Calculated properties

When Al2Sr3As4 (No. 15) is calculated with DFT (PBEsol), the highest zone-centre vibration of the computed cell is 343.8 cm⁻¹.
When PtRhW (No. 44) is calculated with PET-OMAD-S (machine-learned potential), the bulk modulus is 297 GPa.